Computed values

zinc-blende Si0.5Ge0.5, interstitial carbon (C_i), ordered alloy, lowest-energy configuration for each charge state by DD-r2SCAN (remark: not checked against measurements) → transition level above valence band (+1/0) 0.24 eV, pressure coefficient of the transition level's height above the valence band (+1/0) -9 meV/GPa, pressure coefficient of the transition level's depth below the conduction band (+1/0) -7 meV/GPa
amorphous InGaZnO4, O atom (bonded to 2 In and 1 Ga at 1.79 to 2.17 Å), defect-free, quenched sample 4 by HSE06 on r2SCAN geometries (remark: such values missed their lab check; a learned potential made the glass) → quadrupole coupling C_Q of ¹⁷O 3.92 MHz
Si(110) surface with each topmost Si atom bonded to one H atom, etch step (*Si)(*SiH)SiF2 + H2O(g) → (*SiH)SiF2(OH) + *SiH (H2O breaking the Si-Si back bond; once the site has reacted with 1 HF), A_cell = 1.25 nm² by transition-state theory on RPBE//r2SCAN+rVV10 (remark: r2SCAN+rVV10 missed its lab check on barriers; a higher saddle may lie on the way) → log10 of the rate of crossing the barrier in s⁻¹ (from the gas at 1 Torr, per free site, 25 °C) -15.3, log10 of the rate of crossing the barrier in s⁻¹ (from the gas at 1 Torr, per free site, 250 °C) -7.9, log10 of the rate of crossing the barrier in s⁻¹ (from the gas at 1 Torr, per free site, 600 °C) -3.8
the first transition state in the aqueous oxidation of the Ge-Si bond of Ge(SiH3)(OH)2-SiH3 (a cluster model of SiGe) by peracetic acid, 3 further explicit waters, etchant at 1 mol/L, multistep oxidation; at this point: Ge-O forms and 3 H transfers by B3LYP-D4/C-PCM → Ge-Si distance (bond to the leaving group) 2.398 Å, magnitude of the imaginary frequency 193 cm-1, Ge-O distance (forming bond) 2.669 Å, angle between the forming bond and the bond to the leaving group 83 degrees
rutile TiO2 (space group P42/mnm), Al on Ti's site, charge 0, spin 1/2, about C1 symmetry, nucleus: Al with 6 O at 1.87 to 1.95 Å, part of the defect, 1.95 Å from the atom with the most spin by r2SCAN on HSE06 geometries (remark: the isotropic part lacks core polarization) → isotropic ²⁷Al hyperfine coupling a -18.6 MHz, axial ²⁷Al hyperfine coupling b (A∥ = a + 2b) 0.88 MHz
clean MgO(100), Cl atom (bonded to Si, and to Mg of the surface; Cl-Si 2.13 Å, Cl-surface Mg 2.74 Å) of intact adsorbed Si2Cl6, 0.71 nm⁻² coverage by r2SCAN+rVV10 (remark: a bond of the surface opens) → height above the adsorbate-free surface's top heavy atom 2.8 Å
polar Pca2₁ Hf0.5Zr0.5O2 containing Yb on 6.25% of cation sites together with compensating O-site vacancies on 1.56% of O sites, all stresses relaxed to zero, one SQS model Hf15Zr15Yb2O63, homogeneous (not domain-wall) switching with polar and spacer layers swapped by HSE06 on r2SCAN+rVV10 geometries (remark: not checked against measurements) → switching barrier 47.3 meV per formula unit
Ru2Al3 (space group I4/mmm), randomly placed Ru atoms on Al sites, concentration 5% on the aluminum sublattice, 3.0 per 100 sites overall by DFT-PBEsol (remark: run without spin, though such a defect may be magnetic) → density of states at the Fermi level 0.41 states/(eV atom)